| Compound | Case | Functional | Remark | Result |
|---|---|---|---|---|
| oxidative attack of Br2 on the Si–Si bond of Si(SiH3)F2–SiH3 (a cluster representing silicon) in water | one-step oxidation pathway at c_etchant = 1 M, model with 3 additional explicit H₂O | LC-ωPBE-D3(BJ)/SMD//B3LYP-D4 | this method missed its lab check | Δ‡G at 25 °C (greatest increase from the reactants or any preceding local minimum) 80.3 kJ/mol; log10(k_Eyring/s⁻¹) per bond at 25 °C with 1 mol/L etchant -1.3 |
| bare Mo(110) versus dried amorphous SiO2, with strained, exposed Si and 1.4 free OH per nm² | initial uptake of MoCl5 after the inhibitor aniline (100 Pa; a full layer wherever it stays), partial pressure of the precursor: 10 Pa | transition-state theory on r2SCAN+rVV10 (no better than guessing on published processes) | this method missed its lab check on sticking probabilities; first steps on ideal surfaces, not a film's selectivity; one patch of a glass that a learned potential made; the limits are for a further step that takes 1 s or no time; the slab has a lower form; this approach missed its lab check on selectivity; uptake on dried SiO2 is rough | lower limit of log10 of the uptake rate on Mo(110) over that on dried SiO2 (400 °C) -1.8; lower limit of log10 of the uptake rate on Mo(110) over that on dried SiO2 (550 °C) -2.3; upper limit of log10 of the uptake rate on Mo(110) over that on dried SiO2 (400 °C) 0.0; upper limit of log10 of the uptake rate on Mo(110) over that on dried SiO2 (550 °C) 0.0 |